First-principles data

At the PBEsol level, SbVO$_{4}$ in Cmc2$_{1}$, no. 36 (on the lattice of SbNbO4) shows a calculated smallest direct gap of 2.075 eV.